{"compound": "α-alumina", "system": "(La(Al) + Cuᵢ) complex, charge 0, spin 1/2, about C1 symmetry, nucleus: O with 4 Al at 1.87 to 2.09 Å, 3.32 Å from the atom with the most spin", "method": "DFT-HSE06", "remark": "this charge is never the stable one", "¹⁷O hyperfine coupling (Axx + Ayy + Azz)/3 [MHz]": -34.5, "¹⁷O anisotropic HFCC A_aniso (A∥ = A_iso + 2A_aniso) [MHz]": -3.00, "¹⁷O quadrupole coupling constant [MHz]": 1.66, "EFG asymmetry parameter η": 0.72, "N↑ − N↓ in the atom's Voronoi cell [electrons]": 0.028, "s-projected spin magnetization within the atom's PAW sphere [electrons]": 0.004}
{"compound": "monoclinic hafnium oxide", "space_group": "P2₁/c", "system": "(S(O) + Fᵢ) complex, charge 0, spin 1/2, on the O site with 3 Hf at a mean 2.08 Å, about C1 symmetry, nucleus: O with 3 Hf at 2.11 to 2.14 Å and 1 S at 2.24 Å, 2.24 Å from the atom with the most spin", "method": "DFT-HSE06", "remark": "this charge is never the stable one", "¹⁷O hyperfine coupling (Axx + Ayy + Azz)/3 [MHz]": -91.0, "¹⁷O anisotropic HFCC A_aniso (A∥ = A_iso + 2A_aniso) [MHz]": -42.5, "¹⁷O quadrupole coupling constant [MHz]": -2.90, "EFG asymmetry parameter η": 0.82, "N↑ − N↓ in the atom's Voronoi cell [electrons]": 0.252, "s-projected spin magnetization within the atom's PAW sphere [electrons]": 0.012}
{"compound": "monoclinic zirconia", "space_group": "P2₁/c", "system": "(Ga(Zr) + Fᵢ) complex, charge -1, spin 1/2, about C1 symmetry, nucleus: O with 1 O at 2.07 Å and 3 Zr at 2.22 to 2.27 Å, part of the defect and with the most spin", "method": "DFT-HSE06", "remark": "this charge is never the stable one", "¹⁷O hyperfine coupling (Axx + Ayy + Azz)/3 [MHz]": -55.7, "¹⁷O anisotropic HFCC A_aniso (A∥ = A_iso + 2A_aniso) [MHz]": -100, "¹⁷O quadrupole coupling constant [MHz]": -9.36, "EFG asymmetry parameter η": 0.15, "N↑ − N↓ in the atom's Voronoi cell [electrons]": 0.628, "s-projected spin magnetization within the atom's PAW sphere [electrons]": 0.011}
{"compound": "β-Ga2O3", "space_group": "C2/m", "system": "N on O's site next to interstitial Ga, charge +1, spin 1/2, on the O site with 3 Ga at a mean 1.87 Å, about Cs symmetry, nucleus: O with 4 Ga at 1.95 to 2.06 Å, 1.95 Å from the atom with the most spin, mean of 2 alike", "method": "DFT-HSE06", "remark": "this charge is never the stable one", "¹⁷O hyperfine coupling (Axx + Ayy + Azz)/3 [MHz]": -78.1, "¹⁷O anisotropic HFCC A_aniso (A∥ = A_iso + 2A_aniso) [MHz]": -11.3, "¹⁷O quadrupole coupling constant [MHz]": -1.14, "EFG asymmetry parameter η": 0.78, "N↑ − N↓ in the atom's Voronoi cell [electrons]": 0.075, "s-projected spin magnetization within the atom's PAW sphere [electrons]": 0.009}
{"compound": "HZO", "space_group": "Pc", "system": "Ag(Hf) center, polar orthorhombic phase, Hf and Zr in alternate (001) planes, charge -2, spin 1/2, about C1 symmetry, nucleus: O with 1 Hf at 2.01 Å, 1 Zr at 2.10 Å and 1 Ag at 2.16 Å, 2.16 Å from the atom with the most spin", "method": "DD-PBE0 on HSE06 geometries", "¹⁷O hyperfine coupling (Axx + Ayy + Azz)/3 [MHz]": -53.3, "¹⁷O anisotropic HFCC A_aniso (A∥ = A_iso + 2A_aniso) [MHz]": -20.9, "¹⁷O quadrupole coupling constant [MHz]": -3.27, "N↑ − N↓ in the atom's Voronoi cell [electrons]": 0.126}